| formula | symmetry | theory | result |
|---|---|---|---|
| KAuTeSe2 | C2/c | DFT (r2SCAN) | G_Hill 4.84 GPa; polycrystalline Young's modulus (Hill) 13.18 GPa; Poisson's ratio (Hill) 0.362; polycrystalline longitudinal elastic wave velocity v_l 2.005 km/s; speed of sound (shear waves, polycrystal) 0.931 km/s |
| Cu2Ga4AsPSe4 | C222 | PET-OMAD-S (machine-learned potential) | G_Hill 31.05 GPa; polycrystalline Young's modulus (Hill) 80.99 GPa; Poisson's ratio (Hill) 0.304; polycrystalline longitudinal elastic wave velocity v_l 4.542 km/s; speed of sound (shear waves, polycrystal) 2.410 km/s; elastic Debye temperature θ_D 288.7 K |
| Cu4HfIn4Pd4Ti2Zr | I-42m | PET-OMat-S (machine-learned potential) | G_Hill 34.91 GPa; polycrystalline Young's modulus (Hill) 95.93 GPa; second-order elastic constant C11 144.5 GPa; second-order elastic constant C12 117.5 GPa; second-order elastic constant C13 117.7 GPa; second-order elastic constant C33 145.3 GPa |
| AsIn4NP2 | P3m1 | PET-OMat-S (machine-learned potential) | G_Hill 28.52 GPa; polycrystalline Young's modulus (Hill) 74.03 GPa; second-order elastic constant C11 96.51 GPa; second-order elastic constant C12 43.11 GPa; second-order elastic constant C13 37.13 GPa; second-order elastic constant C33 123.9 GPa |